First-principles data

Compound	Space group	Case	Functional	Remark	Result
Al₂BGa₂P₅	R3m	in the unit cell of Ga₂Al₂BAs₅	r2SCAN meta-GGA	-	calculated smallest direct gap 0.884 eV
delafossite CuO₂Y	R3̄m	-	AM05+U	-	calculated smallest direct gap 3.525 eV
HgSb2SeSCl2	Cm	-1% biaxial strain in the (100) plane	evGW0@r²SCAN	-	calculated smallest direct gap 2.412 eV
C₆H₄FNO₂	P1	at a pressure of 2 GPa	PBE0	-	calculated smallest direct gap 4.810 eV
Pb7S5Se2	C2/m	+3% biaxial strain in the (001) plane, other dimensions held	HSE06 hybrid DFT	-	calculated smallest direct gap 1.022 eV; energy relative to the unstrained cell 18.32 meV/atom; mean in-plane stress, positive in tension 3.341 GPa
radium nickel chloride (RaNiCl₆)	R3̄m	in the unit cell of RaPdCl₆	r²SCANh	-	calculated smallest direct gap 1.030 eV
sodium yttrium bismuth oxide (Na₂YBiO₄)	P2/m	-	HSE06 hybrid DFT	-	calculated smallest direct gap 3.443 eV; hole mass (harmonic mean over directions) 0.987 m_e
C₃₁H₁₉N₃	Cc	-	rVV10	-	calculated smallest direct gap 2.217 eV
ZrSn3S8	Cm	-	rev-vdW-DF2	doubtful: the gap is so narrow that the bands may be crossed or inverted	calculated smallest direct gap 0.681 eV
yttrium gallium nitride (YGaN₂)	R3̄m	-	HSE06 hybrid DFT	-	calculated smallest direct gap 3.172 eV; hole mass (harmonic mean over directions) 0.734 m_e
SiGe	P-6m2	+0.75% biaxial strain in the (10-10) plane	evGW0@r²SCAN	-	calculated smallest direct gap 1.413 eV
C₄Cl₃CoO₄Pb	R3	-	HISS	-	calculated smallest direct gap 4.219 eV; hole mass (harmonic mean over directions) 4.428 m_e
GaInMgO₆Zn₂	Pm	-	PBE0@PBE	-	calculated smallest direct gap 3.463 eV
C₅H₉I₄Hg₂NO₂	P1	-	HSE06+D3	-	calculated smallest direct gap 3.640 eV
lanthanum silver titanium oxide (LaAgTiO₄)	P4/nmm	at a pressure of 3 GPa	HSE06 hybrid DFT	-	calculated smallest direct gap 3.441 eV
tin cadmium sulfide (Sn₃CdS₄)	P4̄3m	-	HSE06 hybrid DFT	-	calculated smallest direct gap 1.186 eV; median energy of the optical transitions 4.588 eV